Simulation summary

In4AsSb3 in C2/m, monoclinic, (010) facet, 10.4 Å thick film by LDA → N(E) within ~0.2 eV of EF 0.477 states/eV per atom